Simulation summary

| Compound | Symmetry | Case | Theory | Remark | Surface energy [J/m^2] | lab value |
|---|---|---|---|---|---|---|
| (001)-oriented Sc2TaNbO8 surface | Immm | film 6.8 angstroms in thickness | MACE-MPA-0+D3(BJ) (machine-learned potential) | - | 0.7 | - |
| (0001)-oriented hexagonal close-packed Ti surface | - | film 7.0 angstroms in thickness | GGA-PBEsol | - | 2.2 | Ti (P63/mmc): mean surface energy 1.7 J/m² |
| (010)-oriented TiNbSi2 surface | Immm | film 6.7 angstroms in thickness | vdW-DF2 | doubtful: it includes the strain energy of another functional's geometry | 1.1 | - |
| (11-20)-oriented PtAg3Cu4 surface | R3m | film 6.8 angstroms in thickness | r²SCAN | doubtful: it includes the strain energy of another functional's geometry | 1.3 | - |